Calculated properties

According to B3LYP-D4/C-PCM, the first intermediate in the aqueous cleavage of the Si-Si bond of SiH(OSiH3)2-SiH3 (a cluster model of silicon's native oxide) by water (3 further explicit waters, in pure water, associative path; at this point: adduct) has a Si-Si distance (bond to the leaving group) of 2.351 Å.